DFT results

Pd2Si (space group P-62m), Ti on Pd's site, the lowest of the inequivalent sites
functional: DFT (r2SCAN)
q_Bader(Ti): 1.47 e
μ(Ti): 0.63 μB
defect relaxation volume: 2.8 Å^3
d_min(Ti-Si): 2.75 angstrom
d_min(Ti-Pd): 2.75 angstrom

monoclinic HfO2(001) film with Ti3AlC(001) top and bottom electrodes, Ti atom (bonded to 1 H at 2.03 Å, 2 C at 2.10 to 2.11 Å and 2 Al at 2.80 to 2.96 Å; bonded to the added H; 4.1 Å into the electrode from the electrode's other outer plane) at interstitial H (4.1 Å into the electrode from the electrode's outer plane) in a stack
functional: DFT (r2SCAN)
remark: one small model of the interface; the stack's own moments are left out
Bader charge on Ti in the ground state: 1.24 e